Simulation summary

formula  space group  method  unit-cell parameter a [Å]  c-axis lattice parameter [Å]  crystallographic density D_x [g cm⁻³]  mean nearest-neighbour (NN) spacing [Å]  shortest Ca–neighbor distance in the first coordination shell [Å]  largest Ca–ligand distance in the first coordination shell [Å]
BaCaOSe  P4/mmm  PBE  4.000  6.389  4.423  2.829  2.829  3.195